Simulation summary

LiCuO2 (space group R-3m) by r2SCAN+U -> shear modulus 81 GPa, Young's modulus 203 GPa
Mn2NbNi3O8 (space group C2/m, monoclinic) by r2SCAN+U -> shear modulus 43 GPa, Young's modulus 119 GPa
MnPdAl (space group P4/mmm) by r2SCAN meta-GGA -> shear modulus 45 GPa, Young's modulus 121 GPa
MgN3Re (space group P21, monoclinic) by r2SCAN meta-GGA -> shear modulus 26 GPa, Young's modulus 68 GPa
Ba3Cd2O5P2Sc2 (space group I4/mmm, tetragonal) by r2SCAN meta-GGA -> shear modulus 51 GPa, Young's modulus 128 GPa
CuMn(CO3)2 (space group P2/c) by r2SCAN+U -> shear modulus 48 GPa, Young's modulus 125 GPa
Co2FeGe (space group Cmcm, orthorhombic) by r2SCAN meta-GGA -> shear modulus 96 GPa, Young's modulus 247 GPa
AIS (AgInS2) (space group I41/amd, tetragonal) by r2SCAN meta-GGA -> shear modulus 29 GPa, Young's modulus 76 GPa